compound	system	method	shortest Co_ads–Co_surf distance [angstrom]	minimum adsorbate–surface Co–Al distance [angstrom]	d(Co–Cl) in the adsorbate [angstrom]
CoCl_ad on the CoAl(110) facet terminated by both Al and Co and already bearing Cl adatoms at an areal density of 6.6 nm⁻²	slab cell with a surface area of 0.91 nm²	rev-vdW-DF2	2.25	2.55	2.09